Compound & System & Method & Remark & Result \\
\hline
α-cristobalite SiO$_2$(101) with 4.9 NH$_2$ per 100 Å² & etch step (*O)3SiF + HF(g) + NH3(g) → (*O)2SiF2 + *OH + NH3(g) (HF breaking the Si-O back bond, with NH3 as the proton's relay), 1.63 nm² cell & r2SCAN+rVV10 & the surface is metastable, as it has a lower form & length of the new Si-F bond in the product 1.58 Å; length of the new O-H bond in the product 0.97 Å \\
β-Si3N4(10-10) with 4.5 NH2 and 4.5 NH per nm² & etch step (*N)3SiF + HF(g) + NH3(g) → (*N)2SiF2 + *NH + NH3(g) (HF breaking the Si-N back bond, with NH3 as the proton's relay), 1.32 nm² cell & r2SCAN+rVV10 & - & length of the new Si-F bond in the product 1.60 Å; length of the new N-H bond in the product 1.02 Å \\
amorphous Si2N2O with 1.7 NH2, 3.4 OH and 3.4 NH per nm² & etch step (*N)(*O)2SiF + HF(g) + H2O(g) → (*N)(*O)SiF2 + *OH + H2O(g) (HF breaking the Si-O back bond, with H2O as the proton's relay), at the Si that starts bonded to F at 1.59, O at 1.62, O at 1.62 and N at 1.70 Å, whose 1.62 Å bond breaks, 1.18 nm² cell & r2SCAN+rVV10 & its edge-sharing tetrahedra may be unusually reactive; one patch of a glass that a learned potential made; one site of one small amorphous model; the surface is metastable, as it has a lower form & length of the new Si-F bond in the product 1.58 Å; length of the new O-H bond in the product 0.96 Å \\
hydrogen-terminated silicon (110) with one Si-H bond per top-layer atom & etch step (*Si)(*SiH)2Si• + SF6(g) → (*Si)(*SiH)2SiF + SF5(g) (the dangling bond taking F from SF6), 1.25 nm² cell & r2SCAN+rVV10 & - & length of the new Si-F bond in the product 1.62 Å \\
(OH + H)/Si$_{0.5}$Ge$_{0.5}$(100) (one Si–OH and one Ge–H per dimer, alternate sides of the row) & etch step (*Ge)2(*GeH)Si(OH) + HF(g) → (*Ge)2SiF(OH) + *GeH2 (HF breaking the Si-Ge dimer bond), at the Si that starts bonded to O at 1.66, Ge at 2.39, Ge at 2.39 and Ge at 2.46 Å, whose 2.46 Å bond breaks, 1.22 nm² cell & r2SCAN+rVV10 & one random arrangement of the alloy & length of the new Si-F bond in the product 1.61 Å; length of the new Ge-H bond in the product 1.53 Å \\